[r²SCAN] Ag₂Au (I4/mmm, No. 139), substitutional palladium on the silver site (Pd_Ag), 1/18 substitution (remark: doubtful): density of states within about 0.4 eV of the Fermi level = 0.241 states/eV per atom
[vdW-DF2] L12 TiAl3 (Pm-3m): density of states within about 0.4 eV of the Fermi level = 0.547 states/eV per atom
[PBEsol] La5CuBi3 (P63/mcm), Ca substituting for La (8-fold site), 1 in 20: density of states within about 0.4 eV of the Fermi level = 1.038 states/eV per atom
[BEEF-vdW] ordered Hf₀.₆Zr₀.₄S₁.₆Te₀.₄ (P3̄m1, No. 164): density of states within about 0.4 eV of the Fermi level = 0.229 states/eV per atom
[LDA] Nb4Cr3 (P6/mmm): density of states within about 0.4 eV of the Fermi level = 1.053 states/eV per atom
[optB88-vdW] InNi₃N (Pm3̄m, No. 221), substitutional zinc on the indium site (Zn_In), 1/8 substitution: density of states within about 0.4 eV of the Fermi level = 0.500 states/eV per atom
[revTPSS] ordered Sn₀.₂₅Ge₀.₇₅ (R3̄m, No. 166): density of states within about 0.4 eV of the Fermi level = 0.077 states/eV per atom
[HSE06] Nb12Al3Sn (Pmmm), neutral Nb-on-Al antisite (site 2 of 2), 32-atom cell: density of states within about 0.4 eV of the Fermi level = 0.816 states/eV per atom